DFT results

clean monoclinic HfO2(001) surface, surface Hf atom (bonded to 5 O, and to O of the adsorbate; 0.7 Å below the adsorbate-free surface's top heavy atom) beside reacted MoO2Cl2 (split into ClMoO2 (on Hf and O) and Cl (on Hf)), coverage = 0.95/nm2 / r2SCAN ΔSCF on r2SCAN+rVV10 geometries (remark: its lab check passed, but had no case like this; the surface is metastable, as it has a lower form; other products may be lower; less sure for a transition metal in a compound) / ΔBE(Hf 4f7/2) vs. the substrate peak -0.13 eV / initial-state contribution to the Hf 4f7/2 core-level shift relative to the substrate peak -0.28 eV / final-state component of the Hf 4f7/2 CLS (referenced to the substrate line) 0.15 eV
F on O's site in amorphous In-Ga oxide (In:Ga = 1:2), at an O site originally bonded to Ga at 1.85 Å, In at 2.12 Å, In at 2.19 Å, Ga at 2.21 Å, Fermi level at the conduction band minimum, against ½F2 and ½O2 / DFT (r2SCAN) (remark: a learned potential made the glass; not checked against measurements; one site in one model; the ion has left its site, so it's more like an interstitial near a neutral vacancy) / E_form, charge state -1 1.05 eV
a-Al2O3 slab with 7.2 surface OH per nm², N,N-dimethylaniline adsorbed, 1.11 nm² surface unit cell / transition-state theory on HSE06-D3(BJ)//r2SCAN+rVV10 (remark: not checked against measurements; one patch of a glass that a learned potential made; the slab has a lower form) / Arrhenius desorption activation energy of the intact molecule at 250 °C 1.29 eV / lg(k_des/s⁻¹), molecular desorption, T = 150 °C 4.0 / lg(k_des/s⁻¹), molecular desorption, T = 250 °C 6.9 / lg(k_des/s⁻¹), molecular desorption, T = 350 °C 8.9 / lg(k_des/s⁻¹), molecular desorption, T = 450 °C 10.3
InGaZnO4 in the amorphous state, O atom (bonded to 2 In and 2 Zn; 2.78 Å from the defect) at an O vacancy holding one H (charge -1; as H on metal; the missing O was bonded to 1 In and 2 Ga; nearest metals Ga at 1.5 Å, Zn at 1.6 Å, Zn at 2.3 Å, Ga at 2.5 Å and Ga at 3.0 Å) / DFT (r2SCAN) (remark: such values missed their lab check; a learned potential made the glass; metals trap two of the electrons, and in HSE06 such forms are almost never as stable as charge +1) / ¹⁷O C_Q 2.26 MHz / EFG asymmetry parameter η 0.59
gaseous [B(SiH3)3]2 / PBE0-D3(BJ) / molecular dipole 2.14 D / E_HOMO -7.42 eV / calculated E_gap (HOMO-LUMO) 6.05 eV / zero-point vibrational correction 426.0 kJ/mol / S° at T = 298 K 540 J/(mol K) / harmonic frequency of the mode with the highest IR intensity 888 cm-1
Y2Au2In (P4/mbm), r2SCAN structure / DFT (r2SCAN) / ⟨vF⟩ 5.19 ×10⁵ m/s
α-quartz SiO2, complex of B replacing Si and H at an interstitial site, lowest-energy structure taken separately for each charge / hybrid DFT (HSE06) (remark: not checked against measurements) / change in defect formation energy at -1.5% volumetric strain under hydrostatic deformation, charge state 0 -16 meV / change in defect formation energy at +1.5% volumetric strain under hydrostatic deformation, charge state 0 16 meV / strain-induced shift in formation energy under -2% in-plane biaxial strain on (001), charge state q = 0 -42 meV / strain-induced shift in formation energy under +2% in-plane biaxial strain on (001), charge state q = 0 31 meV / E_form(ε = -1%) − E_form(ε = 0), uniaxial σ ∥ [100], q = 0, lowest-energy orientation -40 meV / E_form(ε = +1%) − E_form(ε = 0), uniaxial σ ∥ [100], q = 0, lowest-energy orientation -18 meV
rutile SnO2, Hf replacing Sn, isotropic average, with 1e20 neutral defects per cm³ / r2SCAN + T-matrix and Boltzmann transport (remark: this method missed its lab check) / κL at 200 K 59.2 W/m·K / κL at 400 K 28.4 W/m·K / κL at 600 K 18.7 W/m·K
amorphous indium gallium zinc oxide with an atomic ratio of In:Ga:Zn = 2:2:1, O atom (bonded to 1 In, 1 Ga and 1 Zn; 3.30 Å from the defect) at interstitial H (charge +1; as a hydroxyl; nearest metals Ga at 2.4 Å, In at 2.5 Å, Ga at 2.7 Å, Ga at 2.8 Å and In at 3.2 Å) / DFT (r2SCAN) (remark: such values missed their lab check; a learned potential made the glass) / ¹⁷O C_Q 5.20 MHz / EFG asymmetry parameter η 0.16
bare β-Si3N4 (0001) surface, Si atom (bonded to 3 C and Cl) of intact adsorbed SiMe3Cl, coverage = 0.67/nm2 / r2SCAN ΔSCF on r2SCAN+rVV10 geometries (remark: not checked against measurements; the surface is metastable, as it has a lower form; at best metastable, as a reacted form is lower) / core-level shift (CLS) of Si 2p3/2 relative to the Si atom with 3 C and one Cl as nearest neighbors in the free Me3SiCl molecule 0.60 eV / initial-state part of the Si 2p3/2 shift (relative to Si bonded to 3 C and Cl in gaseous SiMe3Cl) 1.80 eV / final-state (screening) part of the Si 2p3/2 shift (relative to Si bonded to 3 C and Cl in gaseous SiMe3Cl) -1.20 eV
the fcc Cu(111) / 4 atomic planes of Mo2N (fcc metal with ordered N in half of its octahedral holes)(001) / fcc Cu(111) junction, listed from the bottom up, matched at 10:3:10 surface cells, strained by up to 2%, each crystal's close-packed rows turned from the last one's by 14° then 14°, the two leads twinned / DFT (r2SCAN) (remark: this method missed its lab check; an idealized interface) / adhesion energy per unit area at the upper Cu/Mo2N interface 2.37 J m⁻²
the aqueous cleavage of the Si-Ge bond of Si(OSiH3)3-GeH3 (a cluster model of SiGe under its native oxide) by HF2⁻, 3 further explicit waters, etchant at 1 mol/L, associative path / ωB97M-V/SMD//B3LYP-D4 (remark: this method missed its lab check; B3LYP-D4 and ωB97M-V disagree, so the saddle may be misplaced; ωB97M-V's barriers for Ge and SiGe are far above those from measured etch rates) / Gibbs free energy barrier at 25 °C (largest rise from the reactants or any preceding minimum) 59.4 kJ/mol / log10 of the pseudo-first-order Eyring rate constant per bond in s⁻¹ at 25 °C and 1 mol/L etchant 2.4 / log_10 of the per-bond second-order Eyring rate constant (M⁻¹ s⁻¹) at 25 °C in the dilute limit 2.4
hydroxylated (-111) surface of monoclinic ZrO2 with 4.5 bridging OH groups per nm², band of the O-H stretch of OH bonded to two Zr (6 modes per cell), 1.3 nm² supercell / DFT (PBEsol) (remark: not checked against measurements; rough, from few k-points) / sum of the two in-plane components of the infrared intensity per cell 140 km/mol
gaseous GeCl2(NMe2), name: dichloro(dimethylamido)germanium / ωB97M-V without VV10//ωB97X-D3(BJ) / μ_tot 3.69 D
aqueous-phase silicon–nitrogen bond hydrolysis assisted by NH3 in silicon nitride modeled as the Si(NHSiH3)2F-NHSiH3 cluster, explicit solvation by 3 further H2O, 1 mol dm⁻³ etchant, by an associative mechanism / PBE0-D3(BJ)/SMD//B3LYP-D4 (remark: this method missed its lab check; the change with temperature is unreliable; a lower path may exist; ωB97M-V's Si-N barriers are far below those from measured etch rates) / log10 of the pseudo-first-order Eyring rate constant per bond in s⁻¹ at 80 °C and 1 mol/L etchant 3.5
freestanding (110)-oriented Hf0.5Zr0.5O2 thin film 5 cation layers thick, cut from the ferroelectric orthorhombic Pca2_1 phase, adsorbate-free, polar along c, Hf and Zr ordered in alternate layers / r2SCAN+rVV10 (remark: not checked against measurements) / fraction of the bulk polar displacement present at the slab centre, along the bulk polar direction 97 % / size of the in-plane polar shift between the cation and anion sublattices in the middle of the film 0.283 Å / size of the out-of-plane polar shift between the cation and anion sublattices in the middle of the film 0.008 Å
uncovered (10-10) face of ZnO in the wurtzite structure, reaction MoO2Cl2 → MoO2Cl* + Cl* (dissociative adsorption), surface cell area 1.34 nm² / rev-vdW-DF2//r2SCAN+rVV10 (remark: r2SCAN+rVV10 missed its lab check on barriers; a lower path may exist) / barrier height referenced to the adsorbed state 0.23 eV / apparent barrier referenced to separated reactants -1.77 eV / backward reaction barrier 0.87 eV
SiCl adsorbed on Mo(110) precovered with 16.9 Si per nm², 1.12 nm² cell / RPBE//rev-vdW-DF2 (remark: the same calculation in rev-vdW-DF2 missed its lab check on clean surfaces; the surface itself rearranges) / formation energy relative to SiH4(g), HCl(g) and H2(g) -0.67 eV
CaSi2 (R-3m), nitrogen displaced off-center from the silicon lattice site, Si (6c), 1NN: Si, 2.43 Å / r2SCAN + defect scattering theory (remark: not checked against measurements; a host atom left its site as it relaxed) / average residual resistivity per at.% over crystal directions, dilute limit 29.8 μΩ cm per at.% / dilute-limit defect resistivity per at.% for current along a 25.5 μΩ cm per at.% / Δρ0,c per at.% in the dilute limit 38.3 μΩ cm per at.%
polar orthorhombic (Pca21) Hf0.5Zr0.5O2 with Ge on 6.25% of the cation sites, (001) film at +1% biaxial strain, one quasi-random Hf15Zr15Ge2O64 cell / DFT (r2SCAN) (remark: not checked against measurements) / lattice constant a 5.355 Å / unit-cell dimension along the b axis 5.079 Å / unit-cell parameter c 5.039 Å
Hf0.5Zr0.5O2:Mg (Pca2₁, 9.38% cation-site substitution, 4.69% of O sites vacant for charge balance), fully relaxed, single Zr15Hf14Mg3O61 SQS / hybrid DFT (HSE06) / mean static k value at fixed strain 24.6 / static k value along the long a-axis at fixed strain 19.7 / b-axis static k value at fixed strain 24.3 / static dielectric tensor component ε33 at fixed strain, with 3 along the polar axis c 29.8
Au5 cluster adsorbed on clean TiN(100), adsorbed without reacting with the surface / RPBE (remark: the same calculation in r2SCAN+rVV10 missed its lab check; a larger cell may hold a lower, longer shape) / energy of the heaped or upright form less the flat-lying form 0.70 eV
interstitial H at the coincidence interface of NiAl(110) with two sheets of graphene, 1 solute atom/1.04 nm², supercell matching 9:20 surface cells, rotation θ = 30°, ε(graphene) = 0.8%, -1.2% / r2SCAN+rVV10 (remark: the same calculation in r2SCAN missed its lab check; an idealized interface, with no sites tried inside the graphene) / ΔW_sep per solute atom (Rice-Wang), solute on the NiAl fracture surface, negative for embrittlement 0.00 eV / solute-induced change in the work of separation per unit area, with the solute left on the NiAl fracture surface 0.00 J m⁻²
monolayer GeSe in the SnS structure, at +2% strain along the armchair axis with the other axis held, in a form with the polar displacement turned along the zigzag axis, on the polar form's lattice / DFT (PBEsol) (remark: not checked against measurements) / E − E_polar 49.41 meV per 4-atom cell
amorphous indium gallium zinc oxide with an atomic ratio of In:Ga:Zn = 1:1:2, O atom (neighbours Ga at 1.91 Å (which has 4 O), Zn at 2.01 Å (4 O), Zn at 2.06 Å (3 O), In at 2.19 Å (4 O); 2.62 Å from the defect) at an O vacancy holding one H (charge +1; as H on metal; the missing O was bonded to 2 In and 2 Zn; nearest metals Zn at 1.8 Å, In at 2.1 Å, In at 2.3 Å, Zn at 2.5 Å and In at 3.1 Å) / HSE06 on r2SCAN geometries (remark: such values missed their lab check; a learned potential made the glass) / ¹⁷O C_Q -3.54 MHz / EFG asymmetry parameter η 0.09
ZrO2:Gd (Pca2₁, 6.25% cation-site substitution, 1.56% of O sites vacant for charge balance), mechanically free, single SQS configuration Zr30Gd2O63, uniform polarization flip, spacer layers turn polar and polar layers turn into spacers / HSE06 on r2SCAN+rVV10 geometries (remark: 4f levels left out) / calculated electronic band gap (at the transition state) 5.4 eV
Ru(dmbd)(CO)3 adsorbed on Ru(0001) precovered with 1.3 dmbd per nm², 1.59 nm² cell, dmbd: 2,3-dimethylbutadiene / RPBE//rev-vdW-DF2 (remark: the same calculation in rev-vdW-DF2 missed its lab check on clean surfaces; a ligand is bound by another atom than usual) / adsorption energy, with more negative values meaning stronger binding -0.55 eV
Zr segregated to the coincidence interface between Mo(001) and TiN(001), most stable site, solute coverage 1 atom per 0.79 nm², 8:9 coincidence cell, 45° rotation, TiN strained -0.7% and -0.7% / DFT (r2SCAN) (remark: an idealized interface, with no sites tried inside the TiN) / closest Zr-N separation at the solute atom 2.35 Å / closest Zr-Mo separation at the solute atom 2.88 Å / closest Zr-Ti separation at the solute atom 3.17 Å / QTAIM charge of the Zr solute 1.46 e / Hirshfeld spin moment of the Zr solute 0.00 μ_B / site volume of the Zr solute from Voronoi tessellation 18.5 Å^3
Ir(111), with a quarter layer of O in fcc hollows (2×2), surface Ir atom (bonded to 9 Ir, and to S of the adsorbate; 1.2 Å below the adsorbate-free surface's top heavy atom) beside adsorbed atomic S, coverage 0.98 per nm² / r2SCAN on r2SCAN+rVV10 geometries / atoms-in-molecules (AIM) charge on Ir in the ground state 0.02 e / final-state partial charge on Ir from Bader analysis, including the charge of the core hole -0.14 e
clean (100) surface of germanium with p(2×2) ordering of buckled dimers, C atom (in C3H8N; bonded to 3 H and N) of the adsorbed product of the step Hf(NEtMe)4 → Hf(NEtMe)3* + NEtMe*, coverage = 0.78/nm2 / r2SCAN on r2SCAN+rVV10 geometries (remark: the product may have lower forms) / atoms-in-molecules (AIM) charge on C in the ground state 0.41 e / final-state partial charge on C from Bader analysis, including the charge of the core hole -0.73 e / adsorbate Bader electron gain in the core-hole state (overstates charge transfer) 0.18
gaseous TiFCl3 / PBE0-D3(BJ) / d_Ti-F (central atom-ligand bond) 1.731 Å / d_Ti-Cl (central atom-ligand bond) 2.167 Å / IAO atomic charge at the Ti center 1.34 e / QTAIM atomic charge q(Ti) at the central atom 2.17 e
isolated system of one neutral copper atom and one neutral lanthanum atom, state: lowest found, energy reference: free atoms / scalar-relativistic MP2 (remark: not checked against measurements) / pair interaction energy at an interatomic distance of 1 Å 154.2 eV / pair interaction energy at an interatomic distance of 1.1 Å 95.15 eV / pair interaction energy at an interatomic distance of 2.2 Å -1.271 eV